First-principles data

When Nb2Cu (P21/m) (with the lattice vectors of V2Cu) is calculated with DFT (r2SCAN), the average nearest-neighbour interatomic distance is 2.444 Å and the Nb-site bond length averaged over the 14 nearest neighbours is 2.744 Å.
When Zr2Te (P63/mmc) (on the lattice of Zr2Se) is calculated with DFT (r2SCAN), the average nearest-neighbour interatomic distance is 2.833 Å and the Te-site bond length averaged over the 6 nearest neighbours is 2.833 Å.
When RuRhGa2 (P4/mmm) (with the lattice vectors of RuRhAl2) is calculated with DFT (r2SCAN), the average nearest-neighbour interatomic distance is 2.578 Å and the Ga-site bond length averaged over the 8 nearest neighbours is 2.578 Å.
We ran r2SCAN+D3(BJ) on ordered In0.75Ga0.25Se0.5S0.5 (R3m) (+2% biaxial strain in (0001), no Poisson relaxation) and found that its average nearest-neighbour interatomic distance is 2.559 Å, its smallest first-neighbour distance of sulfur is 2.543 Å and its longest S bond length in the first coordination shell is 2.546 Å.
We ran DFT (r2SCAN) on ordered Cs0.5K0.5HI2 (I422) (with the lattice vectors of CsRbH2I4) and found that its average nearest-neighbour interatomic distance is 2.414 Å and its K-site bond length averaged over the 8 nearest neighbours is 3.905 Å.
When Al6PAs5 (P3m1) (with the lattice vectors of Ga6PAs5) is calculated with DFT (r2SCAN), the average nearest-neighbour interatomic distance is 2.428 Å and the Al-site bond length averaged over the 4 nearest neighbours is 2.438 Å.
We ran DFT (r2SCAN) on Ti2ZrN3 (I4/mmm) (with the lattice vectors of Ti2NbN3) and found that its average nearest-neighbour interatomic distance is 2.069 Å and its Zr-site bond length averaged over the 6 nearest neighbours is 2.166 Å.
We ran DFT (PBEsol) on ordered In0.75Al0.25P (R3m) ([11-20]–[0001] shear strain: +2.25%) and found that its average nearest-neighbour interatomic distance is 2.468 Å, its smallest first-neighbour distance of phosphorus is 2.358 Å and its longest P bond length in the first coordination shell is 2.556 Å.
When cubic perovskite CsYbCl3 (uniaxial strain ∥ [110]: +1.6%) is calculated with DFT (PBEsol) (remark: doubtful), the average nearest-neighbour interatomic distance is 2.862 Å, the smallest first-neighbour distance of cesium is 3.710 Å and the longest Cs bond length in the first coordination shell is 3.802 Å.
When Li2MgCdBiSb (Pmm2) ([001]–[100] shear strain: +5.4%) is calculated with hybrid DFT (HSE06), the average nearest-neighbour interatomic distance is 2.863 Å, the smallest first-neighbour distance of bismuth is 2.859 Å and the longest Bi bond length in the first coordination shell is 2.994 Å.
We ran DFT (r2SCAN) on MgNb2Ti (P4/mmm) (on the lattice of MgZr2Ti) and found that its average nearest-neighbour interatomic distance is 2.997 Å and its Nb-site bond length averaged over the 12 nearest neighbours is 3.136 Å.
We ran DFT (r2SCAN) on KIrS2 (P-3m1) (with the lattice vectors of KIrSe2) and found that its average nearest-neighbour interatomic distance is 2.699 Å and its S-site bond length averaged over the 3 nearest neighbours is 2.481 Å.
We ran DFT (r2SCAN) on Cd3PbSe4 (Pmmm) (with the lattice vectors of Ca3PbSe4) and found that its average nearest-neighbour interatomic distance is 2.944 Å and its Cd-site bond length averaged over the 6 nearest neighbours is 2.980 Å.
When NaHf2N3 (P-3m1) (+1% biaxial strain in (0001), no Poisson relaxation) is calculated with hybrid DFT (HSE06), the average nearest-neighbour interatomic distance is 2.239 Å, the smallest first-neighbour distance of sodium is 2.606 Å and the longest Na bond length in the first coordination shell is 2.606 Å.
We ran DFT (r2SCAN) on GaAl2As3 (C2221) (with the lattice vectors of GaAl2P3) and found that its average nearest-neighbour interatomic distance is 2.368 Å and its As-site bond length averaged over the 4 nearest neighbours is 2.369 Å.
When Ga2AlB2P5 (R3m) (with the lattice vectors of Ga2AlB2As5) is calculated with DFT (r2SCAN), the average nearest-neighbour interatomic distance is 2.214 Å and the average P-site bond length (first coordination sphere) is 2.310 Å.
We ran DFT (r2SCAN) on Au3AgCu2 (P4/mmm) (with the lattice vectors of Pd3AgCu2) and found that its average nearest-neighbour interatomic distance is 2.614 Å and its average Au-site bond length (first coordination sphere) is 2.745 Å.
We ran DFT (PBEsol) on CaAu5Zn (I-4m2) (with the lattice vectors of SrAu5Zn) and found that its average nearest-neighbour interatomic distance is 2.790 Å and its Ca-site bond length averaged over the 12 nearest neighbours is 3.216 Å.
We ran DFT (r2SCAN) on NiPd (R-3m) (with the lattice vectors of NiCu) and found that its average nearest-neighbour interatomic distance is 2.397 Å and its Pd-site bond length averaged over the 12 nearest neighbours is 2.542 Å.
We ran r2SCAN+rVV10 on MoVTe4 (P-6m2) (under uniaxial strain of -4.5% in the [1-100] direction, other dimensions fixed) and found that its average nearest-neighbour interatomic distance is 2.676 Å, its smallest first-neighbour distance of tellurium is 2.660 Å and its longest Te bond length in the first coordination shell is 2.720 Å.
When W6IrNi (Pm-3) (on the lattice of Nb6IrNi) is calculated with DFT (r2SCAN), the average nearest-neighbour interatomic distance is 2.629 Å and the W-site bond length averaged over the 14 nearest neighbours is 2.970 Å.
When Zn6TiO8 (Fm-3m) (under uniaxial strain of +1.5% in the [111] direction, other dimensions fixed) is calculated with DFT (r2SCAN), the average nearest-neighbour interatomic distance is 2.057 Å, the smallest first-neighbour distance of titanium is 1.968 Å and the longest Ti bond length in the first coordination shell is 1.968 Å.
When ordered SnSe0.5Te0.5 (R-3m) (with the lattice vectors of Pb2SeTe) is calculated with DFT (PBEsol), the average nearest-neighbour interatomic distance is 3.117 Å and the Sn-site bond length averaged over the 6 nearest neighbours is 3.136 Å.
We ran hybrid DFT (HSE06) on RbSnH (P21/m) (with the lattice vectors of KSnH) and found that its average nearest-neighbour interatomic distance is 2.116 Å and its Rb-site bond length averaged over the 3 nearest neighbours is 2.787 Å.
When CdB2PbO6 (R-3) (+2.4% biaxial strain in (10-10), no Poisson relaxation) is calculated with DFT (r2SCAN), the average nearest-neighbour interatomic distance is 1.558 Å, the smallest first-neighbour distance of boron is 1.382 Å and the longest B bond length in the first coordination shell is 1.384 Å.
When calcium titanate (CaTiO3) (Imma) (with the lattice vectors of CaSnO3) is calculated with hybrid DFT (HSE06), the average nearest-neighbour interatomic distance is 2.104 Å and the Ti-site bond length averaged over the 6 nearest neighbours is 2.012 Å.
We ran DFT (r2SCAN) on GeZr3O8 (I-42m) (on the lattice of HfZr3O8) and found that its average nearest-neighbour interatomic distance is 1.958 Å and its Ge-site bond length averaged over the 4 nearest neighbours is 1.785 Å.
When Sn3SSe3Te2 (P3m1) (with the lattice vectors of Pt3SSe3Te2) is calculated with r2SCAN+D3(BJ), the average nearest-neighbour interatomic distance is 2.685 Å and the Sn-site bond length averaged over the 6 nearest neighbours is 2.711 Å.
When pentacopper silicide (Cu5Si) (R32) (with the lattice vectors of Cu5Ge) is calculated with DFT (r2SCAN), the average nearest-neighbour interatomic distance is 2.561 Å and the Si-site bond length averaged over the 12 nearest neighbours is 2.568 Å.
We ran DFT (r2SCAN) on In2Al5P3Bi4 (R3m) (with the lattice vectors of In2Al5P3Sb4) and found that its average nearest-neighbour interatomic distance is 2.531 Å and its Bi-site bond length averaged over the 4 nearest neighbours is 2.688 Å.
We ran DFT (r2SCAN) on Ta4Mo3 (R-3m) (on the lattice of V4Mo3) and found that its average nearest-neighbour interatomic distance is 2.607 Å and its Ta-site bond length averaged over the 14 nearest neighbours is 2.816 Å.
When WPd4 (I4/m) (with the lattice vectors of WNi4) is calculated with DFT (r2SCAN), the average nearest-neighbour interatomic distance is 2.504 Å and the Pd-site bond length averaged over the 12 nearest neighbours is 2.524 Å.